Simulation summary

We ran optB88-vdW on MnNi (space group Amm2, #38) and found that its net magnetization is 0.0 μB/atom.
When HfGa4 (space group Im-3m) is calculated with DFT-r2SCAN, the calculated E_gap is 0.0 eV.
We ran DFT-PBE on ordered Sn0.1Si0.4Ge0.5 (space group R3m, #160) (+2% isotropic strain within the (11-20) plane) and found that its calculated E_gap is 0.0 eV.
We ran DFT-PBE on ordered Sn0.375Si0.125Ge0.5 (space group P3m1, #156) (-0.5% isotropic strain within the (11-20) plane) and found that its unit cell dimension a is 4.253 Å, its unit-cell parameter c is 14.11 Å, its mass per unit volume is 5.032 g/cc, its average distance from each atom to its closest neighbor is 2.569 Å, its shortest Ge nearest-neighbour distance is 2.460 Å and its longest Ge bond length in the first coordination shell is 2.667 Å.
When GeTi3O8 (space group R3m, #160) (under biaxial strain of +3.6% in the (0001) plane, other dimensions fixed) is calculated with GFN1-xTB (tight binding) (remark: doubtful), the hole eff. mass (directional harmonic avg.) is 2.594 mₑ.
In the lab, Nb2C (P-3m1) shows a = 3.128, c = 4.974 Å (Mo2C type, pseudohexagonal) and a density of 7.85 g/cm³ (Mo2C type, x-ray). When diniobium carbide (space group P-3m1, #164) is calculated with DFT-PBEsol, the unit cell dimension a is 3.108 Å, the unit-cell parameter c is 4.947 Å, the mass per unit volume is 7.938 g/cc, the average distance from each atom to its closest neighbor is 2.180 Å, the shortest Nb nearest-neighbour distance is 2.180 Å and the longest Nb bond length in the first coordination shell is 2.180 Å.
We ran PET-OMAD-S (machine-learned potential) on ordered Sn0.25Si0.75 (space group P-4m2, #115) (lattice fixed to that of GeSi3) (remark: without LO-TO splitting) and found that its maximum zone-center phonon frequency (no LO-TO splitting) is 537 cm-1.
When Rh3Te8 (space group R-3, #148) (-0.75% [1-100] uniaxial strain) is calculated with PW91, the volume per atom is 25 A^3/atom.
We ran PET-OMat-S (machine-learned potential) on Ag2CuSn (space group P3m1) and found that its bulk elastic modulus is 76 GPa.
In experiments on SiC (phase not stated), the electron mass is 0.6 m_e (mean value). We ran DFT-PBE on 19H-silicon carbide and found that its electron effective mass m* is 0.40 mₑ.
We ran DFT-PBEsol on RuCo2NiSi8 (space group Cmmm, #65) (under 10 GPa pressure) and found that its volume per atom is 13 A^3/atom.
As measured, CoFe2O4 (Fd-3m) has a = 8.38 Å and a density of 5.29 g/cm³ (spinel, X-ray density). We ran DFT-PBEsol on cobalt ferrite (space group Fd-3m, #227) and found that its unit cell dimension a is 8.046 Å, its mass per unit volume is 5.982 g/cc, its average distance from each atom to its closest neighbor is 1.903 Å, its shortest O nearest-neighbour distance is 1.892 Å and its longest O bond length in the first coordination shell is 1.929 Å.
We ran DFT-r2SCAN on CdZn7S8 (space group P3m1) (+3.6% shear strain between [0001] and [1-100]) and found that its strain energy per atom is 2.157 meV atom⁻¹ and its shear component of the stress tensor is 0.945 GPa.
We ran DFT-r2SCAN on scheelite thorium germanate (-0.75% isotropic strain within the (001) plane) and found that its electron effective mass m* is 0.68 mₑ.
When Mo2Se3Te (space group P3m1) is calculated with PBE+D3(BJ), the volume per atom is 21 A^3/atom.
We ran HSE06@PBE on LaY2AlO6 (space group Cm) and found that its calculated minimum vertical band gap is 4.599 eV.